Simulation summary

fluorinated β-Ga2O3(010), with 11.6 F per nm², ligand transfer F* + SiCl4 → Cl* + SiFCl3, which hands Cl to a top Ga atom (originally bonded to 3 F and 2 O), 1.37 nm² cell by HSE06-D3(BJ)//r²SCAN+rVV10 (remark: not checked against measurements; the ligand ends on another atom; the surface is metastable, as it has a lower form) => overall reaction energy, separated reactants to separated products -0.88 eV
methylated amorphous SiO2 as a model for SiOCH, with 2.8 Si–CH3 nm⁻² and 1.4 OH nm⁻², reaction CoCp(CO)2 → Co(C5H5)(CO)* + CO (CoCp(CO)2 = dicarbonyl(cyclopentadienyl)cobalt), 1.45 nm² cell by ωB97M-V//r²SCAN+rVV10 (remark: not checked against measurements; one patch of a glass that a learned potential made; the slab may have a lower form) => energy of the adsorbed products relative to the separated reactants 0.91 eV, overall reaction energy, separated reactants to separated products 0.99 eV, by-product desorption energy 0.08 eV
(0001) surface of β-Si3N4 with 6.0 OH and 6.0 NH groups per square nanometre, reaction O-H* + Ru(acac)2(CO)2 → O-Ru(acac)(CO)2* + Hacac (Ru(acac)2(CO)2 = bis(acetylacetonato)dicarbonylruthenium), 1.50 nm² cell by rev-vdW-DF2//r²SCAN+rVV10 (remark: not checked against measurements; the slab has a lower form) => energy of the adsorbed products relative to the separated reactants 0.04 eV, overall reaction energy, separated reactants to separated products 0.86 eV, reaction energy including product desorption, relative to the separated reactants, with the surface annealed 0.56 eV, by-product desorption energy 0.81 eV
CH2CHCHCHCHCHCC* fragmentation step giving CHCHCHCC* + CH2CHCH* on an Cu(111) slab by r²SCAN+rVV10//rev-vdW-DF2 (remark: not checked against measurements) => surface reaction energy ΔE, each adsorbate in its own cell 1.12 eV
Si40O40N18C10H14 model of amorphous SiOCN with 11 at.% hydrogen, reaction Si-N + H2O → Si-OH + H-N of one molecule with one Si-N bond, at one 1.73 Å bond picked for a low transition state, with the attacked Si bonded to 2 O, 1 N and 1 C, and the leaving N to 3 Si at angles of 107° and 135° to the bond by PBE0-D3(BJ) on r²SCAN+rVV10 geometries (remark: the same calculation in r2SCAN+rVV10 missed its lab check on reaction energies; the glass is a bond-switching model; the attacked bond doesn't fully break) => E(product) − E(empty glass) − E(free molecule) 0.24 eV
the reaction CH3C(O)CHC(CH2)O* → CH2C(O)CHC(CH2)O* + H* on Mo(321) by rev-vdW-DF2 (remark: not checked against measurements) => surface reaction energy ΔE, each adsorbate in its own cell -0.37 eV
hydroxylated monoclinic ZrO2(-111), with 4.5 bridging OH per nm², reaction O-[C3H9Si]* + Zr(NMe2)4 → O-Zr(NMe2)3* + [C3H9Si]NMe2 (Zr(NMe2)4 = tetrakis(dimethylamido)zirconium) at a full inhibitor layer of (dimethylamino)trimethylsilane (bound by SiMe3(NMe2) + H* → SiC3H9* + C2H7N; 3.0 per nm²), less one molecule per cell,, 1.33 nm² cell by HSE06-D3(BJ)//r²SCAN+rVV10 (remark: not checked against measurements) => energy of the adsorbed products relative to the separated reactants -0.27 eV, overall reaction energy, separated reactants to separated products -0.49 eV
glassy SrTiO3, reaction Sr-O + H2O → Sr-OH + H-O of one molecule with one Sr-O bond, mean over 3 typical bonds by r²SCAN+rVV10 (remark: this method missed its lab check on reaction energies; a learned potential made the glass; the search is unsure in glasses with a metal; at some sites the attacked bond doesn't fully break) => E(product) − E(empty glass) − E(free molecule) -0.18 eV
bare tungsten(110), reaction Mo(cht)(CO)3 → C10H7MoO3* + H* (by C-H scission; Mo(cht)(CO)3 = tricarbonyl(cycloheptatriene)molybdenum) at a full inhibitor layer of (dimethylamino)trimethylsilane (bound by SiMe3(NMe2) → SiC5H14N* + ½ H2; 2.0 per nm²), less one molecule per cell,, 1.48 nm² cell by rev-vdW-DF2//r²SCAN+rVV10 (remark: not checked against measurements; other bonds change too) => energy of the adsorbed products relative to the separated reactants -5.44 eV
splitting of adsorbed CN into adsorbed carbon and adsorbed N on Al-terminated Al3Ti(110) by rev-vdW-DF2 (remark: not checked against measurements) => surface reaction energy ΔE, each adsorbate in its own cell -0.38 eV
dissociation of adsorbed CH2CHC into adsorbed CHCHC and H on Mo/Si-terminated tetragonal MoSi2(110) by RPBE//rev-vdW-DF2 (remark: not checked against measurements) => surface reaction energy ΔE, each adsorbate in its own cell 0.26 eV
*CH3CHNH → *CH3CNH + *H over Rh(111) by RPBE//rev-vdW-DF2 (remark: not checked against measurements) => surface reaction energy ΔE, each adsorbate in its own cell -0.31 eV
Ru(0001) bearing 1.0 terrace F per nm², etch step *Ru + *F → RuF(g) (the Ru is an adatom, and takes F from the terrace), 1.01 nm² cell by r²SCAN+rVV10 (remark: not checked against measurements) => reaction energy excluding product desorption 0.12 eV
Nb(110) bearing 3.3 terrace Cl per nm², etch step *NbOCl2 + *Cl → NbOCl3(g) (the Nb is an adatom, and takes Cl from the terrace), 1.23 nm² cell by RPBE//r²SCAN+rVV10 (remark: not checked against measurements; the initial surface has a lower form) => net reaction energy after product desorption 2.44 eV, reaction energy excluding product desorption 0.26 eV, reaction energy, final state the adsorbed product in its most stable form found -0.10 eV
reaction Ir(EtCp)* → Ir* + (EtCp)* on Si-terminated IrSi(011) (axes b < a < c) by RPBE//rev-vdW-DF2 (remark: this method puts whole depositions too far uphill) => surface reaction energy ΔE, each adsorbate in its own cell 1.75 eV
the reaction CH3C(CH)NC* + O* → CH3C(C)NC* + OH* on Ni(111) by optB88-vdW//rev-vdW-DF2 (remark: not checked against measurements) => surface reaction energy ΔE, each adsorbate in its own cell -0.06 eV